Simulation summary

formula & symmetry & functional & result \\
\hline
Rb2Zr2O5 & P4/mmm, no. 123 & SevenNet-l3i5 (machine-learned potential) & formation energy -2.63 eV per atom \\
In4PN3 & P-43m, no. 215 & PET-MAD-S 1.6 (machine-learned potential) & frequency of the lowest Γ-point optical mode (negative values denote imaginary frequencies) 98.26 1/cm \\